Simulation summary

When HfZrO4 [P-4m2] (-1% biaxial strain in the (001) plane) is calculated with MACE-MPA-0 (machine-learned potential) (remark: without LO-TO splitting), the highest optical phonon frequency at Γ is 651 cm⁻¹.
We ran HSE06@PBE on Cl6 Cs4 Zn1 [Im3̄m] (+3% [001] uniaxial strain, lateral dimensions fixed) and found that its computed VBM–CBM gap is 5.18 eV.
We ran DFT (PBEsol) on C1 Ge1 Sn2 [Pmm2] (external pressure of 4.5 GPa) and found that its N(E) within ~0.2 eV of EF is 0.271 states/eV per atom and its average Fermi velocity is 8.107 10⁵ m/s.
When ordered W₀.₅Mo₀.₅Al₅ [P312] is calculated with EAM (force field), the G_VRH is 20.85 GPa, the E_VRH is 56.84 GPa, the elastic constant C11 is 107.4 GPa, the elastic constant C12 is 60.88 GPa, the elastic constant C13 is 45.22 GPa and the elastic constant C33 is 106.9 GPa.
We ran DFT (PBE) on Ge1 Hf2 O8 Ti1 [Pmm2] and found that its computed VBM–CBM gap is 1.42 eV.
When Ge1 Si6 Sn5 [P3m1] (-2% (0001) biaxial strain) is calculated with HSE06 hybrid DFT, the computed direct band gap is 0.250 eV.
When Hf1 O6 Sn1 Sr2 [P4/mmm] is calculated with HSE06@PBE, the computed VBM–CBM gap is 4.02 eV.
We ran DFT (PBEsol) on Ca2 O6 Sn1 Ti1 [R3m] (remark: doubtful) and found that its average electron effective mass is 1.70 mₑ.
When Cr1 F7 Na2 Pd1 [Imma] is calculated with PBE+U, the lattice parameter a is 7.447 angstrom, the b-axis lattice constant is 10.68 angstrom and the unit-cell parameter c is 7.737 angstrom.
When Mg1 O4 Sn3 [Amm2] (+1.6% (001) biaxial strain) is calculated with LAK, the computed VBM–CBM gap is 1.34 eV.
We ran RPBE on ordered Sc₀.₅Ga₀.₅N [P3m1] and found that its computed VBM–CBM gap is 0.99 eV.
When Ga2 Ge1 O7 Si1 [Cm] is calculated with MACE-MPA-0 (machine-learned potential), the volume is 11.4 Å3/atom.
When ordered AlP₀.₂₅As₀.₅Sb₀.₂₅ [P3m1] is calculated with DFT (PBEsol), the average electron effective mass is 0.21 mₑ.
We ran PET-MAD-S 1.6 (machine-learned potential) on Hg1 P4 Pd1 [Pc] and found that its bulk elastic modulus is 76 GPa.
When a sheet of MoTe2 (+1.5% uniaxial strain along a shortest lattice vector) is calculated with LDA (VWN) (remark: doubtful), the N(E) within ~0.2 eV of EF is 0.169 states/eV per atom.
We ran MACE-MPA-0 (machine-learned potential) on ordered Ge₁.₅Si₁.₅N₄ [Imm2] and found that its enthalpy of formation is -0.48 eV atom⁻¹.